Calculated properties

When an H atom (neighbours Ga at 1.59 Å (which has 3 O), Ga at 2.14 Å (2 O); nearest O at 2.64 and 2.78 Å) at an O vacancy holding one H (charge -1; as H on metal; the missing O was bonded to 2 Ga and 1 Zn; nearest metals Ga at 1.8 Å, Ga at 1.8 Å, Zn at 2.4 Å, Zn at 3.0 Å and Zn at 3.3 Å) in amorphous Ga-Zn oxide (Ga:Zn = 1:1) is calculated with r2SCAN (remark: such values missed their lab check, which had only other elements; a learned potential made the glass; metals trap two of the electrons), the ²H C_Q is 0.078 MHz and the η (EFG) is 0.04.
When Cu deposited on Cu(111) by thermal ALD, [Cu(iPr-amd)]2 dose followed by HCHO dose (doses: 10 Pa for 2 s then 100 Pa for 10 s, with 5 s purges, iPr-amd: N,N'-diisopropylacetamidinate) is calculated with a mean-field microkinetic model on optB88-vdW//rev-vdW-DF2 (worse than guessing on published processes) (remark: this model missed its lab check; the precursor already loosens a ligand as it lands; the model has no sink for the precursor's carbon, so any that stays limits growth; unlimited, CVD-like growth from an endless supply of gas), the net Cu GPC at 100 °C is 11 atoms/nm², the net Cu GPC at 200 °C is 440 atoms/nm² and the net Cu GPC at 300 °C is 8400 atoms/nm².
When gaseous ZnCl(StBu) (name: (tert-butanethiolato)chlorozinc) is calculated with G0W0@ωB97X-D3(BJ)//ωB97X-D3(BJ) (remark: not checked against measurements), the binding energy of occupied level 14, counted from the highest, with levels of like energy grouped is 18.4 eV, the binding energy of occupied level 15, counted from the highest, with levels of like energy grouped is 21.7 eV, the binding energy of occupied level 16, counted from the highest, with levels of like energy grouped is 22.8 eV, the binding energy of occupied level 17, counted from the highest, with levels of like energy grouped is 24.4 eV and the binding energy of occupied level 18, counted from the highest, with levels of like energy grouped is 26.2 eV.
When a Nb_Hf-Si_Hf pair in m-HfO2 (spin state with total moment 1 μB for defect charge +2 and 0 μB for defect charge +1) is calculated with HISS (remark: the same atoms are lower as another defect), the configuration-coordinate difference ΔQ between the q = +2 and q = +1 equilibrium geometries is 3.28 amu^½ Å and the peak atomic displacement for the +2/+1 charge-state pair is 0.21 Å.
When an O atom (bonded to 1 Ga and 2 Zn; 3.34 Å from the defect) (the lower in coupling of 2 such) at interstitial H (charge +1; as a hydroxyl; nearest metals Zn at 2.4 Å, Ga at 2.5 Å, Zn at 2.6 Å, Zn at 2.6 Å and Zn at 2.8 Å) in amorphous Ga-Zn oxide (Ga:Zn = 1:5) is calculated with LAK on r2SCAN geometries (remark: such values missed their lab check; a learned potential made the glass; includes a lasting rearrangement of the glass), the ¹⁷O QCC (C_Q) is 4.49 MHz.
We ran PBEsol ΔSCF on HSE06 geometries on an O atom (bonded to 2 Si at 1.64 to 1.70 Å with an angle of 152°; 2.5 Å from the defect's centre; 2.7 Å into the amorphous Si4O5N2 from the interface) at an O vacancy with added F (charge +1; 0.3 Å into the amorphous Si4O5N2 from the interface) in a stack of Si4O5N2/Si(001) (remark: atoms' shifts narrowly missed their lab check; one small model of the interface) and found that its ΔEB(O 1s) relative to the same atom in the defect-free system is 0.82 eV, its O 1s chemical shift due to initial-state effects, relative to the same atom in the defect-free system is 0.81 eV and its ΔEB^final(O 1s), screening term only, vs. the same atom without the defect is 0.01 eV.
We ran DD-PBE0 on HSE06 geometries on a Mg_Si-Mg_Si pair in α-quartz SiO2 (charge -1, spin 1/2, about C1 symmetry, nucleus: O with 1 O at 1.32 Å and 1 Si at 1.70 Å, 1.32 Å from the atom with the most spin) and found that its ¹⁷O isotropic hyperfine coupling constant is -36.9 MHz, its ¹⁷O anisotropic hfi parameter (A∥ − a)/2 is -47.1 MHz, its eQV_zz/h at the ¹⁷O nucleus is -14.3 MHz and its atomic spin population (Voronoi partitioning) is 0.235 electrons.
We ran r2SCAN+rVV10//rev-vdW-DF2 on Ti(C6H6)2* → Ti(C6H6)* + C6H6* on Si/Ti-terminated Ti5Si3(0001) (remark: this method puts whole depositions too far uphill; run without spin, with rev-vdW-DF2's change with spin added; the program warned about an electronic state) and found that its energy of reaction with all species adsorbed separately is -1.62 eV.